Simulation summary

r2SCAN gives Fr2GeB4O9 (C2) an electron effective mass at 20° from c* of 0.45 m₀, an electron m* at 20° relative to the a axis of 0.50 m₀ and an electron effective mass along the b axis of 0.51 m₀.
r2SCAN+rVV10 gives Cd3BeTe4 (I-42m) an in-plane electron effective mass m*ab of 0.13 m₀ and an effective mass of electrons along the crystallographic c axis of 0.15 m₀.
r2SCAN gives NaLiY2S4 (Imma) an electron effective mass along the b axis of 0.51 m₀, an electron mass parallel to the a-axis of 0.52 m₀ and an effective mass of electrons along the crystallographic c axis of 0.53 m₀.
r2SCAN+rVV10 predicts that C9H7NO4Zn (C2/c) has an electron effective mass me* at 5° to [10−1] of 4.1 m₀, an electron effective mass me* at 16° to [101] of 9.4 m₀ and an electron effective mass along the b axis of 10 m₀.
r2SCAN+rVV10 gives C16H22N2O4S (P1) an electron m* at 14° relative to the a axis of 0.69 m₀ and a me* at 15° from the (010) plane normal of 3.1 m₀.
r2SCAN+U+rVV10 predicts that FeF2·2H2O (C2/m) has an effective mass of electrons along the crystallographic c axis of 0.67 m₀, an electron effective mass along the b axis of 0.69 m₀ and an effective electron mass along a* of 0.76 m₀.
r2SCAN+rVV10 gives C10H8CoN6O4S2 (P-1) an electron effective mass me* at 8° to [1−1−1] of 1.4 m₀, an electron effective mass me* at 23° to [11−1] of 2.0 m₀ and an electron m* at 16° relative to the a axis of 6.7 m₀.
r2SCAN+rVV10 gives SrGe3Se4 (Pm) an electron m* at 5° relative to the a axis of 0.23 m₀, an electron effective mass along the b axis of 0.25 m₀ and an electron effective mass at 5° from c* of 4.1 m₀.